DFT results

Cd3ZnPbSeTe4 (C222) by r²SCAN → formation energy -0.50 eV/atom
Fe3CoPt3Ni5 (Pmmm), +2.25% shear, axes [001] and [100] by PBE → calculated band gap 0.00 eV